DFT results

With hybrid DFT (HSE06), we obtain for MoHgInF6 (P312) a net moment of 0.11 μB/atom.
With hybrid DFT (HSE06), we obtain for Bi2Te2O7 (C2/m) (under uniaxial strain of +2% in the [100] direction) a calculated smallest direct gap of 4.234 eV.
Calculations on Cd6S5Se (C222) with Stillinger-Weber (force field) yield a bulk modulus of 60 GPa.
Calculations on Mn3HgTe4 (R3m) with MACE-MPA-0 (machine-learned potential) (remark: not the ground state) yield a shear modulus (Hill average) of 13.34 GPa, a Young's modulus (Hill average) of 36.11 GPa, an elastic constant C11 of 64.63 GPa, an elastic constant C12 of 34.05 GPa, an elastic constant C13 of 27.65 GPa and an elastic constant C33 of 61.56 GPa.
Calculations on AlB (R-3m) with r2SCAN-L yield a volume of 10.5 Å³/atom.
With DFT (r2SCAN), we obtain for BaAu2SiTe4 (I222) a lowest optical phonon at the zone centre (negative if imaginary) of 18.70 cm⁻¹.
With HISS, we obtain for HfNb2O4 (I4_1/amd) (constrained to the HfV2O4 lattice) a density of states within about 0.4 eV of the Fermi level of 0.230 states/eV per atom.
With DFT (LDA), we obtain for HfZrSi2O8 (I-4m2) a calculated band gap of 4.67 eV.
Calculations on TiPtAg (P4/nmm) with N12 yield a density of states within about 0.2 eV of the Fermi level of 0.490 states/eV per atom.
Calculations on ZrAuAl2 (P4/mmm) with hybrid DFT (HSE06) yield an energy of formation of -0.62 eV/atom.
Calculations on Pb2HfSe4 (I4/mmm) with WC (remark: doubtful: it includes the strain energy of another functional's geometry) yield an energy of formation of -0.62 eV/atom.
With TM, we obtain for ScAlN2 (Pmc21) a volume of 12.0 Å³/atom.